First-principles data

With WC, we obtain for a (100) slab of BaCaCdSb2 (Cmc2_1, no. 36) (7.1 Å film) (remark: doubtful: it includes the strain energy of another functional's geometry) a specific surface energy of 0.81 J m⁻².
Calculations on Ca3FeO (Pm-3m, no. 221) with GGA-PBEsol yield a V/N of 21.1 Å³ per atom.
Calculations on a substitutional zinc impurity at the niobium site (Zn_Nb) in rhombohedral lithium niobate (R3c, no. 161) (1 in 8) with r²SCAN yield a substitution energy of 10.98 eV.
With HSE, we obtain for SrPdSb (P63/mmc) a density of electronic states g(E) within roughly 0.4 eV on either side of the Fermi level of 0.676 states/eV per atom.
With SG4, we obtain for YBi3O4Se2 (Amm2, no. 38) a V/N of 17.8 Å³ per atom.
Calculations on Co6Al5Ga3 (Pm) with HSE yield a density of electronic states g(E) within roughly 0.4 eV on either side of the Fermi level of 0.457 states/eV per atom.
Calculations on In6N3PAs2 (P31m, no. 157) with r²SCAN+D4 yield a density of electronic states g(E) within roughly 0.4 eV on either side of the Fermi level of 0.125 states/eV per atom.
Calculations on a substitutional gallium impurity at the germanium site (Ga_Ge) in Y2GeMoO8 (I-4, no. 82) (1 in 4) with GGA-PBEsol yield a substitution energy of 2.18 eV.
Calculations on Co substituting for Cu in Rh2Cu (P-3m1) (1 in 9) with r²SCAN+rVV10 yield a substitution energy of 0.28 eV.
Calculations on a neutral Cu interstitial in K4HClBr2 (P2/m) (32-atom cell) with HSE yield a theoretical width of the largest electronic gap close to EF of 1.870 eV, a theoretical energy gap between occupied and unoccupied states of 1.870 eV, a net magnetic moment of the simulation cell (spin only) of 1 Bohr magnetons and a maximum spin magnetic moment on a single atom of 0.091 Bohr magnetons.
With r²SCAN, we obtain for a substitutional calcium impurity at the magnesium site (Ca_Mg) in MgMoRh2 (P4/mmm, no. 123) (1 in 8) a substitution energy of 1.23 eV.
Calculations on Ta substituting for V in VWSn (I4/mmm) (1 in 10) with optB86b-vdW yield a density of electronic states g(E) within roughly 0.4 eV on either side of the Fermi level of 0.836 states/eV per atom.
With HSE, we obtain for platinum digermanide (PtGe2) (Fm-3m, no. 225) a density of electronic states g(E) within roughly 0.2 eV on either side of the Fermi level of 0.335 states/eV per atom and a ⟨vF⟩ of 8.600 10⁵ m/s.
With r²SCAN, we obtain for a (010) slab of ordered Ta0.5Nb0.5W3 (Imm2, no. 44) (4.5 Å film) an avg. NN distance rNN of 2.644 Å, a film thickness measured between the outermost atomic centers of 2.607 Å and a minimum atomic pair distance r_min of 2.574 Å.
Calculations on a substitutional tin impurity at the aluminum site (Sn_Al) (site 1 of 4) in NiCu5Al4 (P3m1, no. 156) (25% Sn) with r²SCAN (remark: doubtful: the cells may be in different spin or electronic states, so their differences needn't come from the stated change) yield a density of electronic states g(E) within roughly 0.4 eV on either side of the Fermi level of 0.448 states/eV per atom.
With HISS, we obtain for a (11-20) slab of KTlO2 (R-3m, no. 166) (5.2 Å film) a theoretical band gap Eg of 3.44 eV.